Ba2AuP (R3m, rhombohedral) by HSE => theoretical smallest direct gap 1.355 eV
AlRh (I41/amd), on the lattice of AlCu by LDA => density of states within about 0.2 eV of the Fermi level 0.680 states/eV per atom, mean Fermi velocity 4.248 10⁵ m/s
BeZn4Se2Te3 (Cm, monoclinic) by MACE-MPA-0 (machine-learned potential) => volume 25.8 Å³/atom
LaZrTaO6 (P-31c, trigonal) by DD-r2SCANH => theoretical band gap 6.92 eV
Ti2NbGe2Si4 (C222, orthorhombic) by revTPSS => volume 14.4 Å³/atom
YSc4InN6 (Pm, monoclinic) by GGA-PBEsol => hole mass (harmonic mean over directions) 0.417 m_e, shear modulus (Hill average) 135.5 GPa, Young's modulus (Hill average) 330.3 GPa, highest zone-centre vibration of the computed cell 631.6 cm⁻¹, energy of mixing from Sc5InN6 and Y5InN6 in the P2/m structure 24.84 meV/atom, Poisson's ratio (Hill average) 0.219
MgTiRhIn (F-43m, cubic), in the MgTiRhAl lattice by HSE => theoretical smallest direct gap 1.892 eV
Al2TeS4 (C2/m, monoclinic), in the Ga2TeS4 lattice by r2SCAN+D3(BJ) => theoretical smallest direct gap 2.107 eV
Ti3MoAl2 (P-3m1, trigonal) by MS-PBEl => formation energy -0.39 eV/atom
Ta3PtN (Pm-3m, cubic) by r²SCAN => volume 14.8 Å³/atom
Zr2ZnIn (I4/mmm, tetragonal) by r²SCAN => lattice constant a 4.386 Å, lattice constant c 8.398 Å, density 7.455 g/cm³, mean distance to the nearest neighbour 3.036 Å
FrKCl2 (R-3m) by r2SCAN+D3(BJ) => mean electronic relative permittivity 2.413, long-wavelength refractive index (mean over directions) 1.554, birefringence (extraordinary less ordinary index) 0.008